Calculated properties

[HSE06 on r²SCAN geometries] low-density amorphous InGaZnO₄ (5.24 g/cm³), O atom (bonded to 1 In, 1 Ga and 1 Zn at 1.84 to 2.05 Å), defect-free, melt-quenched sample 7 (remark: such values missed their lab check; a learned potential made the glass): ¹⁷O quadrupolar coupling constant C_Q = 4.98 MHz